When Ti(OMe)4 adsorbed on bare C54-TiSi2(001) (coverage 0.64 per nm², intact) is calculated with r²SCAN+rVV10 (remark: the thin slab distorts; the surface is metastable, as it has a lower form; a bond of the surface opens), the shortest bond from adsorbate Ti to surface Si is 2.51 Å, the shortest bond from adsorbate O to surface Ti is 1.96 Å, the largest change in Ti–O bond distance upon adsorption is 0.296 Å and the largest change in C–O bond distance upon adsorption is 0.032 Å.